Computed values

## NiSi2 (111) deposited on Ti3Al (0001)
r²SCAN+rVV10 results
W_sep: 3.48 J/m^2
shortest nearest-neighbour distance across the interface: 2.45 Å
contact potential: 0.245 eV

## LaOCl (001) deposited on Ba5Nb4O15 (0001)
r²SCAN+rVV10 results
W_sep: 0.270 J/m^2
shortest nearest-neighbour distance across the interface: 3.24 Å
interface dipole potential step ΔV: 0.287 eV

## TiN (100) deposited on BiOF (001)
r²SCAN+rVV10 results
remark: this method failed a lab check: work of separation
W_sep: 0.788 J/m^2

## Pnma SrNbO3(101) on Cmcm HfSi2(010)
r²SCAN+rVV10 results
W_sep: 2.85 J/m^2
shortest nearest-neighbour distance across the interface: 2.11 Å